Simulation summary

Crystal, System, Method, Remark, Result
a-InGaZnO (In:Ga:Zn = 2:1:1), "O atom (bonded to 1 In, 1 Ga and 1 Zn; to 2 In, 1 Ga and 1 Zn without the defect; 2.62 Å from the defect) at an O vacancy with one H 3.7 Å away (charge -1; as H on metal; the missing O was bonded to 1 In, 1 Ga and 1 Zn; the metals nearest to the vacant site are In at 2.2 Å, In at 2.6 Å, Ga at 3.3 Å, Zn at 3.6 Å and Ga at 3.8 Å)", r²SCAN, "such values missed their lab check; a learned potential made the glass; it may ionize in a larger cell; metals trap two of the electrons, and in HSE06 such forms are almost never as stable as charge +1; includes a lasting rearrangement of the glass", quadrupole coupling C_Q of ¹⁷O 6.20 MHz; field-gradient asymmetry η 0.42
a-InGaZnO (In:Ga:Zn = 4:1:1), "O atom (bonded to 2 In and 1 Ga; to 1 In and 2 Ga without the defect; 3.31 Å from the defect) at interstitial H (charge -1; as a hydroxyl; nearest metals Ga at 2.5 Å, Ga at 2.5 Å, In at 2.6 Å, In at 2.7 Å and In at 2.8 Å)", HSE06 on r2SCAN geometries, "such values missed their lab check; a learned potential made the glass; the structure isn't a minimum in HSE06; metals trap two of the electrons, and in HSE06 such forms are almost never as stable as charge +1", quadrupole coupling C_Q of ¹⁷O 4.23 MHz
a-InGaZnO (In:Ga:Zn = 10:1:1), "O atom (bonded to 3 In at 2.07 to 2.09 Å), pristine structure from quench run 6", r²SCAN, such values missed their lab check; a learned potential made the glass, quadrupole coupling C_Q of ¹⁷O 4.86 MHz; field-gradient asymmetry η 0.44
amorphous oxide of In and Zn in the atomic ratio 5:1, "O atom (bonded to 4 In at 2.13 to 2.44 Å), pristine structure from quench run 7", HSE06 on r2SCAN geometries, such values missed their lab check; a learned potential made the glass, quadrupole coupling C_Q of ¹⁷O 2.27 MHz